Calculated properties

monoclinic Ni8Co4Fe in C2/m
functional: GGA-PBEsol
electronic density of states near the Fermi level (within about 0.4 eV): 1.140 states/eV per atom
spin polarization around the Fermi energy: -62.22 %
G_Hill: 117.8 GPa
Young's modulus E in the Hill approximation: 302.3 GPa
largest on-site spin moment: 2.643 μB
Poisson's ratio (Hill): 0.283

Co2Pt3Ni in P4/mmm
functional: HSE
electronic density of states near the Fermi level (within about 0.4 eV): 0.354 states/eV per atom
spin polarization around the Fermi energy: -41.23 %
largest on-site spin moment: 2.495 μB

triclinic Zn4Ag4Au5 in P-1, V_Zn^× defect, 26-atom simulation cell
functional: HSE
electronic density of states near the Fermi level (within about 0.4 eV): 0.260 states/eV per atom

Zr10Ti2PdIn3 in Pmm2, close pair
functional: HSE
electronic density of states near the Fermi level (within about 0.4 eV): 0.846 states/eV per atom